{"compound": "CuAuSn", "space_group": "I4/mmm", "system": "neutral missing tin atom, Sn-rich chemical potentials", "method": "r2SCAN meta-GGA", "remark": "ends as Au on Sn's site beside a vacancy of Au", "ΔE_f without atomic relaxation [eV]": 1.54, "change in total magnetization [Bohr magnetons]": 0.0}
{"compound": "(VxCr1−x)2WO6 (x = 0.75)", "space_group": "P42/mnm", "system": "substitutionally disordered alloy", "method": "r2SCAN+U", "volume per atom [Å3/atom]": 10.6}
{"compound": "VOs", "space_group": "Pm-3m", "system": "(100) surface, ending in half a plane of V over Os", "method": "r2SCAN meta-GGA", "sphere-integrated magnetic moment of the topmost vanadium atoms [Bohr magnetons]": 1.18}
{"compound": "NbCuGa2(001) surface", "space_group": "P4/mmm", "system": "top layer 2 Ga, then NbCu", "method": "r2SCAN meta-GGA", "workfunction [eV]": 4.75}
{"compound": "SrCuTeF", "space_group": "P4/nmm", "system": "F on Te's site", "method": "r2SCAN with HSE06 band edges", "no. of unpaired e⁻ (charge +1)": 0.00, "no. of unpaired e⁻ (charge -1)": 0.00, "no. of unpaired e⁻ (charge -2)": 1, "no. of unpaired e⁻ (charge -3)": 0.00}
{"compound": "Sr2Fe3O3Se2(110) surface", "space_group": "Pbam", "system": "top layer a half layer of Fe, then Se", "method": "r2SCAN meta-GGA", "sphere-integrated magnetic moment of the topmost iron atoms [Bohr magnetons]": 2.91}
{"compound": "ZnTaO3(001) surface", "space_group": "P-1", "system": "top layer O, then TaO", "method": "r2SCAN meta-GGA", "surface energy per unit area [J m⁻²]": 0.83}
{"compound": "monoclinic zirconium dioxide", "space_group": "P21/c", "system": "Fe_{i} migration, q = 0, unpaired electrons: 2", "method": "r2SCAN meta-GGA", "migration barrier in the (1 0 0) plane [eV]": 2.19, "activation barrier for 3D migration (upper bound) [eV]": 2.73}
{"compound": "YScS3", "space_group": "Pnma", "system": "(100) surface, ending in 2 S over Y, from the bulk band edges", "method": "r2SCAN meta-GGA", "E_vac − E_VBM [eV]": 6.08}
{"compound": "zinc-blende SiGe", "space_group": "F-43m", "system": "interstitial F next to interstitial F, an ordered alloy", "method": "HSE06 hybrid DFT", "remark": "F_i–F_i(0) can rearrange into a lower defect; F_i(+1) can rearrange into a lower defect; F_i can rearrange into a lower defect", "E_bind (> 0 is attractive) for Fermi level at the valence band maximum [eV]": 0.41}
{"compound": "LaPtIn(10-10) surface", "space_group": "P-62m", "system": "top layer La, then Pt", "method": "r2SCAN meta-GGA", "surface relaxation Δz of the outer La atoms (relative to the slab center, outward positive) [Å]": -0.21}
{"compound": "BaSnF6", "space_group": "R-3", "system": "(14-50) surface, ending in F (out of BaSnF2) over half a plane of F, half a plane of F, BaSnF (out of BaSnF2) and 2 F, from the bulk band edges", "method": "HSE06 hybrid DFT", "electron affinity [eV]": 3.32}
{"compound": "PtF4", "space_group": "Cmce", "method": "HSE06 hybrid DFT", "calculated single-layer band gap [eV]": 1.84}
{"compound": "Sr7GeN6", "space_group": "Pbcn", "system": "aluminum-for-germanium substitution", "method": "r2SCAN with HSE06 band edges", "zero-phonon line for electron capture in charge state 0 [eV]": 1.55, "E_rel (e⁻ capture at q = 0) [eV]": 0.57, "average vibrational quantum for electron capture by a centre of charge 0 [meV]": 48, "Huang–Rhys factor (lower bound) for electron capture in the 0 charge state": 12.0, "classical nonradiative multiphonon (NMP) barrier for electron capture in charge state 0 [eV]": 0.42, "PL peak position for radiative electron capture by the 0 charge state [eV]": 0.98}
{"compound": "Ba4Ru3O10(010) surface", "space_group": "Cmce", "system": "top layer O, then Ba and RuO, from the bulk band edges", "method": "r2SCAN meta-GGA", "electron affinity [eV]": 1.99}
{"compound": "Ag2Ga2Te3Se", "space_group": "C2", "system": "fluorine-for-tellurium substitution, Wyckoff site 2a, x = 0, y = 0.71, z = 0", "method": "r2SCAN+rVV10 with HSE06 band edges", "transition level (+1/-1) above E_v [eV]": 0.74, "transition level (+1/-1) below E_c [eV]": 0.52}